Calculated properties

perovskite rubidium calcium hydride; r²SCAN; bulk modulus 26 GPa
ordered Cd0.6Hg0.4S0.2Te0.8 (space group R3m); Stillinger-Weber (force field); bulk modulus 46 GPa